First-principles data

r2SCAN+rVV10 predicts that the (11-20) surface of La2FeCoO6 (space group R-3) (5.4 Å film) has a magnetic moment of 0.70 μ_B/atom. r2SCAN predicts that a Ca1 Rh1 Zn1(010) slab (space group Pnma) (4.4 Å film) has an electron work function of 3.18 eV. HSE06 predicts that O_N (site 3 of 4) in Al2 In1 N2 P1 (space group Cm) (1 in 12) has a computed largest spacing between adjacent energy levels near the Fermi level of 0.686 eV and a computed energy gap between occupied and unoccupied states of 0.000 eV. HSE06 predicts that a Cu1 Ga1 Ge1(110) slab (space group F-43m) (4.1 Å film) (remark: doubtful) has a DOS within ~0.2 eV of E_F of 0.354 states/eV per atom. PBEsol gives the (10-10) surface of Zr3Co2PdAl3 (space group P-62m) (6.0 Å film) a DOS within ~0.2 eV of E_F of 1.052 states/eV per atom. r2SCAN+D4 predicts that InAl3P4 (space group Cm) has a computed energy band gap of 2.01 eV. PBEsol gives a neutral O vacancy (site 1 of 3) in Gd2Si2O7 (space group C2/m) (33-atom cell) an average outward displacement of the defect's nearest neighbors of -0.295 Å and a maximum host-atom displacement of 0.295 Å. HSE06 predicts that a 2D sheet of ordered WSe0.5Te1.5 (space group P2_1/m) (1 layer) has a computed energy band gap of 1.57 eV. r2SCAN predicts that Al2 Ga1 Ni4 Y1 (space group R-3m) has a ΔH_f of -0.52 eV per atom. r2SCAN predicts that CaIn2Te2S2 (space group C2) has a ΔH_f of -0.94 eV per atom. MS-PBEl predicts that FeNi6 (space group Immm) has a DOS within ~0.4 eV of E_F of 0.900 states/eV per atom, a spin polarisation near the Fermi level of -66.33 % and a maximum local spin moment of 2.862 μ_B. r2SCAN+rVV10 predicts that Bi substituting for As in GeAs2Te4 (space group R-3m) (7.14% Bi) (remark: doubtful: a reported test of magnetic order or of stability may not show what is said of it) has a computed largest spacing between adjacent energy levels near the Fermi level of 0.401 eV and a computed energy gap between occupied and unoccupied states of 0.401 eV. r2SCAN gives Ag3 Zr4 (space group I4/mmm) a unit cell dimension a of 3.389 Å, a c-axis length of 25.13 Å, a theoretical density of 7.924 g/cm^3, a mean NN distance of 2.944 Å and a shortest interatomic distance d_min of 2.836 Å. PBEsol+SOC gives a Cl1 N1 U1(100) slab (space group P4/nmm) (3.8 Å film) (remark: doubtful) a DOS within ~0.2 eV of E_F of 1.680 states/eV per atom. r2SCAN predicts that a (010) film of BaSr2Ga2Si2 (about 12 Å thick (on the ordered crystal's own axes)) has an electron work function of 3.43 eV. LDA gives Ge_Ga (next to 2 As and 2 P) in Al4 As6 Ga3 P1 (space group Cm) (1 in 6) a computed largest spacing between adjacent energy levels near the Fermi level of 0.662 eV and a computed energy gap between occupied and unoccupied states of 0.000 eV. HSE06 predicts that Ge substituting for As (site 4 of 7) in In6Al2As7Sb (space group P3m1) (14.3% Ge) (remark: doubtful) has a M_tot per cell of 0.246 μ_B and a maximum local spin moment of 0.082 μ_B. r2SCAN gives neutral V_Al (site 2 of 2) in Al6 Ga1 P7 (space group R3) (28-atom cell) an average outward displacement of the defect's nearest neighbors of 0.009 Å and a maximum host-atom displacement of 0.032 Å. HSE06 predicts that the (001) surface of pyrite-type GeN2 (space group Pa-3) (4.7 Å film) has a mean NN distance of 1.605 Å, a film thickness (nucleus to nucleus) of 3.256 Å and a shortest interatomic distance d_min of 1.456 Å. PBEsol predicts that Gd_Ca in brownmillerite Ca2Al2O5 (1 in 8) has a computed largest spacing between adjacent energy levels near the Fermi level of 2.951 eV and a computed energy gap between occupied and unoccupied states of 0.000 eV. mBEEF gives an Ag1 Cl3 Na2(001) slab (space group Immm) (11.7 Å film) (remark: doubtful: it includes the strain energy of another functional's geometry) a surface energy σ of 0.38 J/m². PBEsol gives a Cd1 K2 S4 Sn1(100) slab (space group I-4) (14.5 Å film) a surface energy σ of 0.22 J/m². GW (G0W0@r2SCAN) gives a Hg1 K1 Te1 Tl1(110) slab (space group F-43m) (5.7 Å film) (remark: doubtful: the cells may differ in a second way, such as a distortion that only some of them made, so their differences needn't come from the stated change) a computed direct band gap of 2.751 eV. PET-OMat-S+D3(BJ) (machine-learned potential) gives Fe5 Ge1 Ru1 Si2 Ti3 (space group Cm) a G_H of 147.1 GPa, a Young's modulus E in the Hill approximation of 366.7 GPa, a highest zone-center phonon frequency of the computed cell of 406.2 1/cm, a mixing enthalpy with respect to Imm2 Ti3Fe5RuSi3 and Imm2 Ti3Fe5RuGe3 of -0.178 meV per atom, a Voigt-Reuss-Hill Poisson ratio ν_VRH of 0.247 and a longitudinal sound speed in the polycrystalline material of 7.513 km/s. rVV10 predicts that neutral Zn_Te in Te1 Zn1 (space group P-3m1) (36-atom cell, Zn-rich) has a formation energy of 1.64 eV. PBEsol gives α-CTa2 a ΔH_f of -0.66 eV per atom. In experiments on it, the formation enthalpy is -47.2 kcal/mol (298 K). r2SCAN+D3(BJ) gives a 2D sheet of Cl2 F2 La2 Se1 (space group R-3m) (1 layer) a hole effective mass (harmonic mean over directions) of 0.648 m_0. r2SCAN predicts that a neutral In vacancy (4-fold site) in RhIn2S4 (space group Imma) (28-atom cell, from the pure elements) has a formation energy of 0.71 eV. HSE06 gives an Ag1 S2 Sb1(100) slab (space group Pnma) (12.4 Å film) an electron affinity (EA) of 4.77 eV. r2SCAN+rVV10 gives neutral V_Ir (next to 1 Co, 8 Ir and 3 Ni) in Co1 Ir6 Ni1 (space group C2/m) (32-atom cell) a DOS within ~0.4 eV of E_F of 0.987 states/eV per atom, a spin polarisation near the Fermi level of -12.87 %, a M_tot per cell of 14.46 μ_B and a maximum local spin moment of 2.058 μ_B. PBEsol+SOC predicts that a Pu1 Sb2(110) slab (space group Cmce) (8.6 Å film) has a DOS within ~0.4 eV of E_F of 1.896 states/eV per atom, a maximum local spin moment of 4.853 μ_B and a largest absolute orbital contribution to an atom's magnetic moment of 2.627 μ_B. HSE06 gives the (010) surface of AgInSe2 (space group Pna21) (12.8 Å film) a computed direct band gap of 1.683 eV. When bulk AgInSe2 (I-42d) is measured, the band gap is 1.18 eV.